Ni substituting for Rh in ScRh2CoB (P4/mmm) (1 in 12) was studied in LDA, where its density of states within about 0.4 eV of the Fermi energy equals 0.678 states/eV per atom, its spin polarization ratio near the Fermi energy equals -34.15 %, its total spin magnetic moment of the cell equals 4.41 Bohr magnetons and its maximum atom-resolved spin moment equals 0.644 Bohr magnetons.

HgCd3S2Te2 (P3m1) was studied in r²SCAN+D3(BJ) (remark: doubtful: the gap is so narrow that the bands may be crossed or inverted), where its calculated smallest valence-to-conduction band gap at the same k-point equals 0.127 eV.

Within r²SCAN+rVV10, the As_S defect (site 6 of 8) in TaZrHf2S8 (Cm) (1 of 16 replaced) is found to have a density of states within about 0.4 eV of the Fermi energy of 0.218 states/eV per atom.

The neutral V_In defect (site 1 of 2) in In2ScKBr6 (R3) (calculated in a cell of 30 atoms) was studied in r2SCAN, where its maximum atom-resolved spin moment equals 0.157 Bohr magnetons.

Within PBEsol+DMFT, Nb2MoVS8 (P-6m2) is found to have a max. long-lived d moment (PM state) of 0.545 Bohr magnetons and an instantaneous d-shell moment (maximum over sites) of 1.828 Bohr magnetons.

Within r2SCAN, GaPt5P (P4/mmm) is found to have a density of states within about 0.4 eV of the Fermi energy of 0.194 states/eV per atom.

Within vdW-DF2, Ru3Co2Ir4 (Immm) is found to have a density of states within about 0.4 eV of the Fermi energy of 1.056 states/eV per atom.

Within MACE-MPA-0 (machine-learned potential), GaCuZr4(101) surface (P4/mcc) (6.1 Å thick film) is found to have a γ_surf of 1.54 J/m².

Within r2SCAN, diamond-cubic germanium is found to have a bulk modulus K of 72 GPa. In experiments on it, the bulk modulus is 75 GPa (diamond, 300 K).

Within r2SCAN, the Hf_Nb defect in NbS (niobium monosulfide) (P-3m1) (1 of 18 replaced) is found to have a density of states within about 0.4 eV of the Fermi energy of 0.589 states/eV per atom.

The Mg_Zn defect in ZnNi4U (F-43m) (1 of 4 replaced) was studied in HSE06, where its density of states within about 0.4 eV of the Fermi energy equals 0.693 states/eV per atom.

Within HSE06, the (100) surface of MgLaPt (P4/nmm) (10.5 Å film) (remark: doubtful: it includes the strain energy of another functional's geometry) is found to have a γ_surf of 0.91 J/m².

Within HSE06+D3(BJ), a 2D form of NbF4 (niobium tetrafluoride) (I4/mmm) (thickness 1 layer) (remark: doubtful: it includes the strain energy of another functional's geometry) is found to have a formation enthalpy of -2.87 eV/atom.

The neutral V_Au defect (site 4 of 5) in Zn3AgAu12 (P4/mmm) (calculated in a cell of 32 atoms) was studied in AM05, where its density of states within about 0.4 eV of the Fermi energy equals 0.280 states/eV per atom.

Within r²SCAN+D3(BJ), Al2Pd4YCa(11-20) surface (P-6m2) (8.6 Å thick film) is found to have a γ_surf of 1.57 J/m².

Cl substituting for O in La5Si3O (P63/mcm) (1 in 4) was studied in PBEsol, where its substitutional energy equals 2.34 eV.

The Sb_Te defect (site 2 of 2) in Hg2Cd2SeTe3 (Amm2) (1 of 12 replaced) was studied in HSE06 (remark: doubtful: a missing or small moment may come from starting with too little spin, or none), where its calculated widest gap in the density of states around EF equals 0.282 eV and its calculated HOMO-LUMO energy gap ΔEHL equals 0.000 eV.

HfTi2SiO8 (Cmm2) was studied in PBEsol (remark: without LO-TO splitting), where its ω_max(Γ) equals 825 cm^-1.

Ag2AuIn (Fm-3m) was studied in v2-sregTM (remark: doubtful), where its R(589 nm) equals 68.54 %, its refractive index at 589 nm equals 1.674 and its refractive index at 193 nm equals 1.144.

Within r2SCAN, the neutral S_Ni defect in AgNiS4 (P2/c) (24-atom simulation cell, with respect to the elemental phases) is found to have a defect formation enthalpy ΔHf of 1.92 eV.

Within BLYP, the Ga_Zn defect (6-fold site) in Zn2Ta (P63/mmc) (12.5% Ga substitution) is found to have a density of states within about 0.4 eV of the Fermi energy of 0.417 states/eV per atom.

Within sX-LDA, AlCaAsO(11-20) surface (P63mc) (9.7 Å thick film) is found to have a calculated electronic band gap of 2.43 eV.

Zn6Hg4Cd2Te9Se3 (Fmm2) was studied in Stillinger-Weber (force field), where its volume equals 29.4 Å³/atom.

Within HSE06, GaMnZr2Hf3Sb2 (Amm2) is found to have a density of states within about 0.4 eV of the Fermi energy of 0.375 states/eV per atom, a spin polarization ratio near the Fermi energy of -5.75 % and a maximum atom-resolved spin moment of 4.471 Bohr magnetons.

The neutral Sn_i defect in Sn8Ge7Si (P3m1) (48-atom simulation cell, with respect to the elemental phases) was studied in LDA (remark: doubtful: it includes the strain energy of another functional's geometry), where its defect formation enthalpy ΔHf equals 1.85 eV.

Within MEAM (force field), Pd5V (Cmmm) is found to have an arithmetic mean of the Voigt and Reuss shear moduli of 59.62 GPa, a modulus of elasticity (Hill average) of 163.6 GPa, a Hill-averaged Poisson ratio of 0.372, a longitudinal wave speed cL in a polycrystal of 5.136 km s⁻¹, a polycrystalline transverse sound velocity of 2.320 km s⁻¹ and a θD from the mean sound velocity of 318.9 K.

SrSiV2O8(10-10) surface (P-3) (9.2 Å thick film) was studied in PBEsol, where its ⟨dNN⟩ equals 1.733 angstrom, its z_max − z_min of the slab's atomic positions equals 11.25 angstrom and its min. internuclear distance equals 1.576 angstrom.

MgNi2Al (Fm-3m) was studied in PET-OMat-S (machine-learned potential), where its volume equals 12.8 Å³/atom.

Within HSE06, Ag5Zr3 (P4/mmm) is found to have a calculated electronic band gap of 0.00 eV.

Al4InP2As3 (Imm2) was studied in PBEsol+D3(BJ), where its average electron effective mass equals 0.38 m_e.

Within PET-MAD-S 1.6 (machine-learned potential), the neutral V_Y defect in Pd9TaY2 (P4/mmm) (24-atom simulation cell, with respect to the elemental phases) is found to have a defect formation enthalpy ΔHf of 4.49 eV.

A thin film exposing the (100) face of In5Ag4 (thickness ≈ 10 Å, Au substituted for the outermost In) was studied in PBEsol (remark: doubtful: the cells may differ in a second way, such as a distortion that only some of them made, so their differences needn't come from the stated change), where its density of states within about 0.2 eV of the Fermi energy equals 0.443 states/eV per atom.